## Ru2TiSi in Fm-3m
OFR2 results
lattice parameter a: 5.945 angstrom
measured: a = 5.96 Å (L2_1, powder, XRD Rietveld refinement)